compound; symmetry; case; theory; remark; substitution energy [eV]
La2Pt2Ge3; P21/m; As substituting for Ge (3-fold site), 1 in 12; PBEsol; -; -0.29
Ga7P3As4; Imm2, orthorhombic; Be dopant on a Ga site (site 4 of 7), 1 in 14; PBEsol; -; 0.77
B20 CoSi; P213; Mo substituting for Co, 1 in 16; LAK; doubtful: it includes the strain energy of another functional's geometry; 1.33
Pt5In; P-62m, hexagonal; Ag dopant on a Pt site (next to 2 In and 10 Pt), 1 in 30; r²SCAN; -; 0.18
rock salt neptunium monophosphide; -; Ta dopant on a Np site, 1 in 16; PBEsol; -; -0.31
Sc3Pd2In4; P3, trigonal; Lu dopant on a Sc site, 1 in 9; HSE06; -; -0.06
CaAg2; Imma, orthorhombic; Hf dopant on a Ca site, 1 in 8; HSE06; doubtful; 2.19
orthorhombic silicon disulfide; -; Mg dopant on a Si site, 1 in 12; HSE06+D3(BJ); doubtful: it includes the strain energy of another functional's geometry; 2.55
Heusler FeCo2Ge; Fm-3m; Mo substituting for Fe, 1 in 8; mBEEF; doubtful: it includes the strain energy of another functional's geometry; 1.03
kesterite Cu2ZnGeTe4; -; Ga dopant on a Zn site, 1 in 4; N12; doubtful: it includes the strain energy of another functional's geometry; 0.32
MgLaAg2; P6_3/mmc, hexagonal; Cd dopant on an Ag site, 1 in 16; r²SCAN; -; -0.04
L12 TiPd3; Pm-3m; Au substituting for Ti, 1 in 8; LDA; doubtful: it includes the strain energy of another functional's geometry; 1.86
V3Mo5N8; P-3m1, trigonal; Cl dopant on a N site (next to 3 Mo and 3 V), 1 in 16; r²SCAN; doubtful; 2.65
Nb3S4; P63/m; Ir substituting for Nb, 1 in 12; PET-OMat-S (machine-learned potential); -; 2.97
Sc4BiTe2Se; P2/m; S substituting for Se, 1 in 4; PET-OMat-S (machine-learned potential); -; -0.49
ZrGe2N4; R3m, rhombohedral; Sn dopant on a Ge site (3-fold site), 1 in 8; r²SCAN; -; 0.15
B3 magnesium selenide; -; Ge dopant on a Mg site, 1 in 27; PBEsol; -; 2.81
RhCu3Al6; P3m1; In substituting for Al (site 1 of 6), 1 in 18; PBEsol; -; 0.59
FeRh2Pt9; P4/mmm; Zn substituting for Fe, 1 in 4; PBEsol; -; -0.66
BaAg2BiAs; P4/nmm; Sr substituting for Ba, 1 in 8; r²SCAN; -; 0.38
La2Zn5Sn; P21/m; Y substituting for La (15-fold site), 1 in 8; PBEsol; -; -0.04
LaPt2Ga; Pnma, orthorhombic; Al dopant on a Pt site (5-fold site), 1 in 16; PBEsol; -; 0.81
In2GaBAs4; Pm, monoclinic; Se dopant on an As site (site 7 of 8), 1 in 16; HSE06; doubtful; 0.14
tetragonal pentamolybdenum trisilicide; -; Al dopant on a Si site (next to 8 Mo and 2 Si), 1 in 18; LDA; doubtful: it includes the strain energy of another functional's geometry; 0.47